## Ge dangling bond backed by two Si and one Ge near the interface of SiO2 on relaxed Si0.5Ge0.5(001), 0.9 Å into the Si0.5Ge0.5 from interface 1, total charge 0, reaction: Ge• + HF → Ge-F + H
r2SCAN+rVV10 results
remark: one path at one site in one model; the released atom ends up bonded, not free; not checked against measurements
formation energy of the initial state from the neutral dangling bond and gas-phase HF: -0.39 eV
transition-state energy relative to the isolated neutral dangling bond and gas-phase HF: 0.81 eV
reaction energy at infinite separation of reactants and products: 0.90 eV

## a Ga dangling bond (backed by three N) near the interface of Al2O3 on Al0.25Ga0.75N(0001), 0.9 Å into the Al0.25Ga0.75N from interface 1, the Ga face, (0001), of Al0.25Ga0.75N against Al2O3, total charge 0, reaction: Ga• + HF → Ga-F + H
HISS results
remark: one path at one site in one model; the released atom ends up bonded, not free; the reactants have a lower arrangement; not checked against measurements
formation energy of the initial state from the neutral dangling bond and gas-phase HF: 0.45 eV